DFT results

* PbSi3C4 [P3m1]: GW (G₀W₀@PBEsol) calculated direct band gap 1.757 eV
* InSbSeTe$_{2}$, two-dimensional crystal: GGA-PBEsol (remark: doubtful) electron affinity (EA) 4.3 eV